Q: What does r²SCAN give for monoclinic (P21/c) ZrO2 with Al on 6.25% of the cation sites, compensating vacancies on 1.56% of the O sites and uncompensated vacancies on 1.56% of the O sites (stress-free, one quasi-random Zr30Al2O62 cell) (remark: not checked against measurements)?
A: The average low-frequency dielectric constant at constant strain is 19.2, the mean high-frequency relative permittivity is 4.92, the smallest principal static relative permittivity, strain-clamped is 16.1, the second-largest principal static permittivity at constant strain is 19.8 and the largest principal low-frequency dielectric constant, clamped (fixed strain) is 21.8.

Q: What does rev-vdW-DF2 with spin-orbit coupling give for a 3-layer stack of H-MoTe2 in AbA CaC AbA stacking (sites lettered from the bottom, anions in capitals, doped by two symmetric gates, carriers at 300 K, atoms held fixed) (remark: not checked against measurements; rough if the carriers fill a light pocket)?
A: The Fermi energy minus valence-band-edge energy at a sheet hole density of 3×10¹³ cm⁻² is -38 meV, the Fermi energy minus valence-band-edge energy at a sheet hole density of 1×10¹³ cm⁻² is 3 meV, the Fermi energy minus valence-band-edge energy at a sheet hole density of 0.3×10¹³ cm⁻² is 38 meV, the μ − E_CBM at an areal electron density of 0.3×10¹³ cm⁻² is -65 meV, the μ − E_CBM at an areal electron density of 1×10¹³ cm⁻² is -32 meV and the μ − E_CBM at an areal electron density of 3×10¹³ cm⁻² is 4 meV.